WCo [#51], under biaxial strain of +0.75% in the (001) plane by HSE06 hybrid DFT (remark: without LO-TO splitting) => highest zone-center phonon frequency 261 cm⁻¹
BiFeB2O6 [R-3] by r2SCAN meta-GGA (remark: not the ground state) => volume 10.8 Å³ per atom
ZnGe [#36] by optB88-vdW => mean Fermi velocity 8.332 10⁵ m/s
Al₂SnTe [#122] by DFT-LDA (remark: without LO-TO splitting) => highest zone-center phonon frequency 348 cm⁻¹
ZrTi₂InC [#123] by r2SCAN meta-GGA => volume 16.5 Å³ per atom
La₃CoAl₃Si₂ [#189] by PET-OMat-S (machine-learned potential) => shear modulus (Hill average) 46.90 GPa, Young's modulus (Hill average) 116.5 GPa, elastic constant C11 110.5 GPa, elastic constant C12 38.68 GPa, elastic constant C13 62.20 GPa, elastic constant C33 150.4 GPa
LuScV₂O₈ [#119] by DFT (PBEsol) => formation energy -2.99 eV per atom
Pd₅SnP [#123] by DFT (PBEsol) => volume 15.3 Å³ per atom